Crystal	Space group	System	Functional	Remark	Result
monoclinic Ga<sub>3</sub>AlAsP<sub>2</sub>Sb	No. 8	-	GGA-PBEsol	-	volume 23.1 Å³/atom
tetragonal LiLaInGa<sub>5</sub>	No. 123	-	PET-OMat-S (machine-learned potential)	-	energy of mixing from LiLaIn6 and LiLaGa6 in the P4/mmm structure 18.13 meV/atom
(001) beta-MnB surface	-	4.1 Å thin film	rev-vdW-DF2	doubtful: it includes the strain energy of another functional's geometry	surface energy 3.35 J/m2
orthorhombic BAl<sub>2</sub>P<sub>2</sub>As	No. 44	-	GGA-PBEsol	-	volume 18.0 Å³/atom
monoclinic Li<sub>4</sub>CuFeCl<sub>8</sub>	No. 12	Zn on the Li site (Zn<sub>Li</sub>) (site 2 of 2), substitution level 1/8	r²SCAN	doubtful: it includes the strain energy of another functional's geometry	substitution energy 1.62 eV
HfSSe	C2/m	sheet, 2 layers	LDA	-	ionization potential 5.87 eV
(110) orthorhombic LaZn<sub>2</sub> surface	No. 74	9.8 Å thin film	GGA-PBEsol	-	calculated band gap 0.00 eV
(100) tetragonal Ag<sub>2</sub>InAlSe<sub>4</sub> surface	No. 82	9.0 Å thin film	PBE+D3(BJ)	-	calculated band gap 0.60 eV
monoclinic ScGa<sub>3</sub>Al<sub>2</sub>N<sub>6</sub>	No. 8	-	r²SCAN	-	calculated band gap 3.22 eV
trigonal Al<sub>2</sub>NP	No. 156	neutral missing P atom (v<sub>P</sub>), 36-atom supercell, -2% in-plane biaxial strain, (0001)-oriented in the ordered crystal's frame, pure-element reservoirs	PW91	doubtful: it includes the strain energy of another functional's geometry	formation energy 0.33 eV
Cd₃SSeTe	P3m1	neutral vacant cadmium site (next to 3 S and 1 Te), 36-atom supercell	vdW-DF	doubtful: the moment doesn't fit the electron count, so bands are partly filled on this k-mesh	net spin moment of the cell 0.664 μB; largest spin moment on one atom 0.123 μB
Cs3K2Cl5	P4/mmm	(110) surface, 8.6 Å film	BLYP	-	calculated band gap 4.51 eV
4H-Au	P63/mmc	(0001) surface, 12.0 Å film	GGA-PBEsol	-	mean distance to the nearest neighbour 2.866 Å; distance between the film's outermost nuclei 9.565 Å; shortest distance between two atoms 2.866 Å
orthorhombic ZrNiGe<sub>2</sub>	No. 31	-	RPBE	-	density of states within about 0.2 eV of the Fermi level 0.393 states/eV per atom
(001) rocksalt TiN surface	No. 225	10.6 Å thin film	CHGNet 0.3.0 (machine-learned potential)	-	surface energy 0.79 J/m2
cubic ordered Na<sub>0.25</sub>Li<sub>0.75</sub>H	No. 221	-	r²SCAN	-	lattice constant a 4.273 Å